Calculated properties

Compound	Space group	Functional	Result
PbSnSe2	P4/mmm	DFT (PBEsol)	a-axis lattice constant 4.264 Å; unit cell dimension c 6.039 Å; D_calc 7.316 g/cc; ⟨d_NN⟩ 3.015 Å; mean interatomic distance between selenium and its 6 nearest neighbouring atoms 3.017 Å
O4ScTa	Cmmm	DFT (PBE)	theoretical bandgap energy 2.59 eV